B2PN [I-42d]
functional: LDA
directional harmonic mean hole mass ⟨1/mh*⟩⁻¹: 0.746 m_0
Voigt–Reuss–Hill shear modulus: 233.2 GPa
VRH Young's modulus: 534.9 GPa
second-order elastic constant C11: 512.3 GPa
second-order elastic constant C12: 121.3 GPa

Cd3ZnSeTe3 [Pmm2]
functional: RS-DDH
theoretical direct band gap: 1.530 eV